- WC-type HfS (space group P-6m2): DFT (LDA) average volume per atom 16.3 Å^3/atom
- HgCd2SeTe2 (space group I-4m2): Stillinger-Weber (force field) compression modulus 46 GPa